{"compound": "triclinic Al1 Ga5 In1 Sb7", "space_group": "P1", "system": "intermediate pair", "method": "r2SCAN+D3(BJ)", "theoretical widest band gap in the vicinity of the Fermi level [eV]": 0.596, "theoretical highest occupied to lowest unoccupied eigenvalue gap [eV]": 0.596}
{"compound": "FrYPo2", "space_group": "P63/mmc", "method": "B1WC", "theoretical widest band gap in the vicinity of the Fermi level [eV]": 1.916, "theoretical highest occupied to lowest unoccupied eigenvalue gap [eV]": 1.916}